{"formula": "ordered HfCuGe0.5Si0.5Sb", "sg": "No. 115", "xc": "DFT-PBEsol", "remark": "without LO-TO splitting", "highest Γ-point phonon frequency [cm-1]": 291}
{"formula": "Pt4In3Tl", "sg": "No. 69", "xc": "DFT-PBEsol", "average volume per atom [Å^3/atom]": 17.8}
{"formula": "ordered CuIn0.5Ga0.5S2", "sg": "No. 121", "xc": "PBE0", "computed Eg (direct) [eV]": 2.112, "median photon energy hν for optical transitions [eV]": 7.154}
{"formula": "TaTiN", "sg": "P4/nmm", "xc": "optB88-vdW", "computed Eg [eV]": 0.00}
{"formula": "C3Ge3Si2", "sg": "R3m", "xc": "PET-OMat-S (machine-learned potential)", "ΔEf [eV/atom]": 0.97}
{"formula": "CsAlS2", "sg": "C2/c", "case": "on the lattice of CsAlSe2", "xc": "DFT (r2SCAN)", "GH [GPa]": 6.28, "Hill Young's modulus EH [GPa]": 15.51, "νH": 0.235, "speed of sound (longitudinal, polycrystalline) [km/s]": 2.604, "transverse wave speed cT in a polycrystalline solid [km/s]": 1.533}
{"formula": "Sn2NbSe5S", "sg": "Cm", "xc": "r²SCAN+D3(BJ)", "ΔEf [eV/atom]": -0.60}
{"formula": "RhCu5", "sg": "C2/m", "xc": "AM05", "DOS near EF (about ±0.2 eV) [states/eV per atom]": 0.505}
{"formula": "V2MoSe4Te2", "sg": "No. 156", "xc": "rVV10", "maximum local spin moment [μB]": 0.974}
{"formula": "TaIr7", "sg": "No. 225", "xc": "MS-B86bl", "ΔEf [eV/atom]": -0.30}
{"formula": "SiPtGe", "sg": "No. 62", "xc": "DFT (r2SCAN)", "DOS near EF (about ±0.4 eV) [states/eV per atom]": 0.395}
{"formula": "CuAlC4N4", "sg": "No. 215", "xc": "DFT-PBEsol", "computed Eg [eV]": 3.07}
{"formula": "Fe6Cu3PdNi2", "sg": "No. 123", "xc": "HSE12s", "total magnetic moment per atom [μB/atom]": 1.75}
{"formula": "Sn3Se4", "sg": "No. 55", "xc": "DFT (r2SCAN)", "remark": "doubtful: it includes the strain energy of another functional's geometry", "ΔEf [eV/atom]": -0.40}
{"formula": "RhSBr", "sg": "P3m1", "xc": "PBEsol+DMFT", "maximum long-time d-shell magnetic moment in the paramagnetic phase [μB]": 0.016, "maximum instantaneous local moment of a d shell [μB]": 1.197}
{"formula": "Ba4Bi2S", "sg": "No. 139", "case": "under an applied pressure of 1.5 GPa", "xc": "hybrid DFT (HSE06)", "ΔV/V0 [%]": -4.614}
{"formula": "Hf6PtSn", "sg": "No. 148", "xc": "DFT (r2SCAN)", "average volume per atom [Å^3/atom]": 20.4}
{"formula": "CoPt2Pd3", "sg": "R32", "xc": "OFR2", "total magnetic moment per atom [μB/atom]": 0.65}
{"formula": "Cr8Co6PdPt", "sg": "No. 10", "xc": "DFT (r2SCAN)", "ρ [g/cc]": 9.031, "avg. NN distance rNN [Å]": 2.441, "a-axis lattice constant [Å]": 7.118, "cell length b [Å]": 4.109, "cell length c [Å]": 7.139, "conventional unit cell angle β [deg]": 109.4}
{"formula": "Ba2SrAlO", "sg": "P4/mmm", "xc": "BLYP", "average volume per atom [Å^3/atom]": 32.9}
{"formula": "CeAuOS", "sg": "No. 67", "case": "+1.8% shear deformation between [010] and [001]", "xc": "PBEsol+SOC", "remark": "doubtful: the run may have ended in a false, metastable or unconverged electronic or spin state", "total magnetic moment per atom [μB/atom]": 0.21}
{"formula": "GaAlNSb", "sg": "No. 26", "xc": "hybrid DFT (HSE06)", "computed Eg [eV]": 0.00}
{"formula": "BeCdSnO4", "sg": "No. 82", "xc": "PBEsol+D3(BJ)", "computed Eg [eV]": 1.58}
{"formula": "Zn6STe5", "sg": "No. 12", "xc": "DFT (r2SCAN)", "remark": "doubtful: it includes the strain energy of another functional's geometry", "ΔEf [eV/atom]": -0.27}
{"formula": "NbW4Mo5", "sg": "No. 123", "case": "+2% strain applied along the [001] axis", "xc": "PET-MAD-S 1.6 (machine-learned potential)", "E(ε) − E(0) [meV per atom]": 5.086, "uniaxial tensile stress (negative in compression) [GPa]": 5.229}
{"formula": "ordered WS0.75Se1.25", "sg": "No. 6", "case": "+0.8% (001) biaxial strain", "xc": "r²SCAN+D3(BJ)", "harmonic mean of the directional hole effective masses [m0]": 0.713, "E(ε) − E(0) [meV per atom]": 1.957, "mean in-plane stress σ∥ (positive = tensile) [GPa]": 2.065}
{"formula": "ordered K0.4Na0.6Br", "sg": "No. 12", "xc": "DFT-PBEsol", "conduction-band effective mass [m0]": 0.35}
{"formula": "PbCd3SeTe3", "sg": "R3m", "xc": "DFT (r2SCAN)", "average volume per atom [Å^3/atom]": 36.5}
{"formula": "alpha-tetrathiafulvalene (C6H4S4)", "sg": "P21/c", "case": "+1.5% biaxial strain in the (001) plane", "xc": "PET-OMAD-S+D3(BJ) (machine-learned potential)", "E(ε) − E(0) [meV per atom]": 0.455, "mean in-plane stress σ∥ (positive = tensile) [GPa]": 0.356}
{"formula": "FeGaO4", "sg": "No. 109", "case": "-1.6% (001) biaxial strain", "xc": "DFT (r2SCAN)", "total magnetic moment per atom [μB/atom]": 0.00}
{"formula": "CuSnPAs", "sg": "No. 24", "xc": "PET-OMat-S (machine-learned potential)", "average volume per atom [Å^3/atom]": 23.1}
{"formula": "UWB4", "sg": "Cmmm", "case": "+3% biaxial strain in the (001) plane", "xc": "DFT (r2SCAN)", "remark": "doubtful", "total magnetic moment per atom [μB/atom]": 0.34}